Calculated properties

| Compound | Symmetry | System | Functional | Remark | Theoretical band gap [eV] | measured |
|---|---|---|---|---|---|---|
| Fe3B | Pnma | +1.5% uniaxial strain along [001] | r2SCAN | - | 0.0 | - |
| Zn7Ni | Fm-3m | -3.6% biaxial strain in the (111) plane | SCAN | - | 0.0 | - |
| Mo3Cr4 | C2/m | +2.25% biaxial strain in the (001) plane | PBEsol | - | 0.0 | - |
| TaNbVO6 | P4_2nm | spins ferromagnetic | PBEsol | - | 0.0 | - |
| VMoSi | Pnma | - | HSEsol+SOC | - | 0.0 | - |
| HgBr2 | Cmc2_1 | at 1.5 GPa | GW (G₀W₀@PBE) | - | 3.1 | HgBr2 (Cmc21) at ambient pressure: band gap 3.5 eV |
| Mg3PtGa3Ge2 | P-62m | - | LDA | - | 0.0 | - |
| Au2SrBaS2F2 | P4mm | - | DD-r2SCANH | - | 1.6 | - |
| C28H24N2O4S4 | P-1 | - | LDA | - | 1.2 | - |
| CdN4H8Cl2 | C2/m | - | DD-r2SCANH | - | 7.6 | - |
| HfCdMg2 | P4/mmm | - | HSE06 | - | 0.0 | - |
| CsPo | Pbam | - | HSE06 | - | 1.4 | - |
| tetragonal TiCaO3 | I4/mcm | +0.8% uniaxial strain along [100] | r2SCAN | - | 2.7 | unstrained TiCaO3 (Pnma): band gap 3.6 eV (approximate) |
| SiAsS3 | C2/m | - | r2SCAN+rVV10 | - | 1.9 | - |
| BiPb2NbO6 | Amm2 | - | HSE06 | - | 2.6 | - |
| AgSnCl3 | P1 | - | WC | - | 2.6 | - |
| Ga2In3AsSb4 | R3m | - | WC | - | 0.0 | - |
| CsHI2 | I4/mcm | -1.5% uniaxial strain along [100] | RS-DDH | - | 5.9 | - |
| TiWSr2O6 | C2/m | -2.4% uniaxial strain along [100] | r2SCAN | - | 0.0 | - |
| Te2SbAsCl2 | Cm | - | r2SCAN+D3(BJ) | - | 0.9 | - |
| Bi2GaIn | Pmm2 | on the lattice of InGaSb2 | PBEsol | - | 0.0 | - |
| GeAl2S4 | C2/m | - | r2SCAN | - | 0.6 | - |
| Au5VAs | P4/mmm | - | HSE12 | not the ground state; doubtful: the cell isn't fully relaxed | 0.0 | - |
| UNaO4 | R-3m | +3.6% biaxial strain in the (0001) plane, other dimensions held | OFR2 | - | 0.0 | - |